First-principles data

## Ni3InSn2 [P6/mmm, hexagonal], lead-on-indium substitution, 1 of 6 replaced
optB86b-vdW results
remark: doubtful: it includes the strain energy of another functional's geometry
substitutional energy: 0.72 eV